DFT results

one adsorbed Rh atom at an A-type step (square microfacet) of Rh(111) with an alternating Rh–Ni step edge by transition-state theory on RPBE with PBEsol's prefactor (remark: the same calculation in r2SCAN+rVV10 missed its lab check on barriers; the slab's magnetism may be an artefact; the added element's arrangement is assumed) → per-path rate constant for adatom hopping on the terrace at 25 °C 5.6e+09 s⁻¹, per-path rate constant for adatom hopping on the terrace at 100 °C 1.9e+10 s⁻¹, per-path rate constant for adatom hopping on the terrace at 250 °C 7.7e+10 s⁻¹